{"formula": "fluorite-type cobalt disilicide", "sg": "Fm-3m, No. 225", "xc": "PBEsol", "DOS near EF (about ±0.2 eV) [states/eV per atom]": 0.340, "average vF [10⁵ m/s]": 7.579}
{"formula": "anti-CdI2-type disilver oxide", "case": "(0001) plane strained biaxially by +4.5%, remaining dimensions unchanged", "xc": "LAK", "DOS near EF (about ±0.2 eV) [states/eV per atom]": 0.615, "average vF [10⁵ m/s]": 2.752, "E(ε) − E(0) [meV atom⁻¹]": 25.75, "direction-averaged in-plane stress σip (positive for tension) [GPa]": 5.210}
{"formula": "ordered Hf0.25Ti0.75N", "sg": "P4/mmm, No. 123", "xc": "revPBE", "DOS near EF (about ±0.2 eV) [states/eV per atom]": 0.421}
{"formula": "RuPdNi2Ge4", "sg": "Pm", "case": "+2.25% biaxial strain in the (100) plane", "xc": "PBE", "DOS near EF (about ±0.2 eV) [states/eV per atom]": 0.435, "E(ε) − E(0) [meV atom⁻¹]": 6.324, "direction-averaged in-plane stress σip (positive for tension) [GPa]": 3.040}
{"formula": "hexagonal close-packed nickel", "case": "under uniaxial strain of -1.6% in the [1-100] direction", "experiment": "unstrained Ni (fcc, Fm-3m): ordered moment = 0.6 μB (for Ni, 0 K, neutron diffraction)", "xc": "LDA", "DOS near EF (about ±0.2 eV) [states/eV per atom]": 1.943, "near-EF spin polarization [%]": -82.89, "max. atomic spin moment ms [Bohr magnetons]": 0.675, "E(ε) − E(0) [meV atom⁻¹]": 2.460, "tension-positive uniaxial stress [GPa]": -5.051}
{"formula": "MoWO5", "sg": "I4mm", "xc": "r²SCAN", "DOS near EF (about ±0.2 eV) [states/eV per atom]": 0.391}
{"formula": "ordered Zr0.25Hf0.75Si", "sg": "Pm, No. 6", "xc": "LDA", "DOS near EF (about ±0.2 eV) [states/eV per atom]": 0.235}
{"formula": "FeCoNi2", "sg": "Pmm2, No. 25", "case": "(001) plane strained biaxially by -3%, remaining dimensions unchanged", "xc": "PBE", "DOS near EF (about ±0.2 eV) [states/eV per atom]": 0.694, "near-EF spin polarization [%]": -48.15, "max. atomic spin moment ms [Bohr magnetons]": 2.663}
{"formula": "ordered Hf0.8Zr0.2N", "sg": "I4/m, No. 87", "case": "(001) plane strained biaxially by +1.6%, remaining dimensions unchanged", "xc": "PBEsol", "DOS near EF (about ±0.2 eV) [states/eV per atom]": 0.316, "E(ε) − E(0) [meV atom⁻¹]": 12.61, "direction-averaged in-plane stress σip (positive for tension) [GPa]": 10.77}
{"formula": "Mn2NiSSe2", "sg": "P3m1, No. 156", "xc": "PBE", "DOS near EF (about ±0.2 eV) [states/eV per atom]": 0.428, "near-EF spin polarization [%]": 30.87, "max. atomic spin moment ms [Bohr magnetons]": 3.841}
{"formula": "SrRu2As2", "sg": "I4/mmm, No. 139", "case": "under uniaxial strain of -3% in the [100] direction", "xc": "r²SCAN", "DOS near EF (about ±0.2 eV) [states/eV per atom]": 0.358, "E(ε) − E(0) [meV atom⁻¹]": 7.511, "tension-positive uniaxial stress [GPa]": -3.741}
{"formula": "Cu6AlSn", "sg": "Pmm2, No. 25", "xc": "PW91", "DOS near EF (about ±0.2 eV) [states/eV per atom]": 0.277}
{"formula": "WCu", "sg": "P4/mmm, No. 123", "xc": "PBEsol", "DOS near EF (about ±0.2 eV) [states/eV per atom]": 0.798, "average vF [10⁵ m/s]": 4.823}
{"formula": "FeNiSi2O6", "sg": "R-3, No. 148", "case": "under biaxial strain of +1% in the (0001) plane", "xc": "PBE", "DOS near EF (about ±0.2 eV) [states/eV per atom]": 0.485, "near-EF spin polarization [%]": -100, "max. atomic spin moment ms [Bohr magnetons]": 3.718, "E(ε) − E(0) [meV atom⁻¹]": 1.696, "direction-averaged in-plane stress σip (positive for tension) [GPa]": 2.694}
{"formula": "SiGe", "sg": "P63/mmc", "xc": "r²SCAN", "DOS near EF (about ±0.2 eV) [states/eV per atom]": 0.335, "average vF [10⁵ m/s]": 11.82}
{"formula": "Ru3Al", "sg": "Fm-3m, No. 225", "case": "using the Cu3Al cell parameters", "xc": "LDA", "DOS near EF (about ±0.2 eV) [states/eV per atom]": 0.968, "average vF [10⁵ m/s]": 2.145, "VRH shear modulus G [GPa]": 67.65, "VRH Young's modulus [GPa]": 194.2, "second-order elastic constant C11 [GPa]": 520.5, "second-order elastic constant C12 [GPa]": 493.1}
{"formula": "Cd3GeO4", "sg": "Cm, No. 8", "xc": "r2SCAN+rVV10", "DOS near EF (about ±0.2 eV) [states/eV per atom]": 0.156}
{"formula": "Cd2Ga3Al3", "sg": "P-4m2", "xc": "WC", "DOS near EF (about ±0.2 eV) [states/eV per atom]": 0.370}
{"formula": "AuGa3", "sg": "Pm-3n", "xc": "vdW-DF-cx", "remark": "doubtful", "DOS near EF (about ±0.2 eV) [states/eV per atom]": 0.434}
{"formula": "WMoReS6", "case": "sheet, +2.4% in-plane uniaxial strain perpendicular to the shortest lattice vector, other dimensions fixed", "xc": "r²SCAN", "DOS near EF (about ±0.2 eV) [states/eV per atom]": 0.371, "E(ε) − E(0) [meV atom⁻¹]": 5.780, "2D uniaxial stress σ (positive in tension) [N/m]": 2.718}
{"formula": "MoSiC2", "sg": "P3m1, No. 156", "case": "at p = 12 GPa", "xc": "PBEsol", "DOS near EF (about ±0.2 eV) [states/eV per atom]": 0.398}
{"formula": "WTaS2Te2", "case": "sheet", "xc": "PBE", "DOS near EF (about ±0.2 eV) [states/eV per atom]": 0.615}
{"formula": "SmY", "sg": "P6_3/mmc, No. 194", "xc": "LDA", "remark": "not the ground state", "DOS near EF (about ±0.2 eV) [states/eV per atom]": 2.943, "average vF [10⁵ m/s]": 0.986, "near-EF spin polarization [%]": 53.50, "max. atomic spin moment ms [Bohr magnetons]": 6.463}
{"formula": "Fe4N (tetrairon mononitride)", "sg": "P-43m, No. 215", "experiment": "Fe4N (γ' antiperovskite, Pm-3m): ordered moment = 2.98 μB (for Fe, corner site Fe I)", "xc": "r²SCAN", "DOS near EF (about ±0.2 eV) [states/eV per atom]": 0.688, "near-EF spin polarization [%]": -42.98, "max. atomic spin moment ms [Bohr magnetons]": 2.634}
{"formula": "TaMoC2", "sg": "P4/mmm, No. 123", "xc": "PBEsol", "DOS near EF (about ±0.2 eV) [states/eV per atom]": 0.449, "average vF [10⁵ m/s]": 7.024, "VRH shear modulus G [GPa]": 212.9, "VRH Young's modulus [GPa]": 531.0, "second-order elastic constant C11 [GPa]": 627.2, "second-order elastic constant C12 [GPa]": 306.1}
{"formula": "RhNiCuAl3", "sg": "Amm2, No. 38", "xc": "AM05", "DOS near EF (about ±0.2 eV) [states/eV per atom]": 0.332}
{"formula": "SnSi2CGe2", "sg": "Cm, No. 8", "case": "under biaxial strain of +1.2% in the (001) plane", "xc": "r²SCAN", "remark": "doubtful", "DOS near EF (about ±0.2 eV) [states/eV per atom]": 0.108}
{"formula": "Nb2CP", "sg": "P3m1, No. 156", "xc": "r²SCAN", "DOS near EF (about ±0.2 eV) [states/eV per atom]": 0.587, "average vF [10⁵ m/s]": 3.889}
{"formula": "ordered Ti0.5Zr0.5N", "sg": "P4/mmm, No. 123", "xc": "AM05", "DOS near EF (about ±0.2 eV) [states/eV per atom]": 0.402, "average vF [10⁵ m/s]": 7.543}
{"formula": "HfZrCrN3", "sg": "I4mm, No. 107", "xc": "r²SCAN", "DOS near EF (about ±0.2 eV) [states/eV per atom]": 0.262, "near-EF spin polarization [%]": 5.99, "max. atomic spin moment ms [Bohr magnetons]": 3.038}
{"formula": "TiInO3", "sg": "R3c, No. 161", "xc": "r²SCAN", "DOS near EF (about ±0.2 eV) [states/eV per atom]": 0.583}
{"formula": "cubic perovskite SrNbO3", "sg": "Pm-3m", "case": "-3% uniaxial strain along [001], other dimensions held", "xc": "PBEsol", "DOS near EF (about ±0.2 eV) [states/eV per atom]": 0.224, "E(ε) − E(0) [meV atom⁻¹]": 15.76, "tension-positive uniaxial stress [GPa]": -13.31}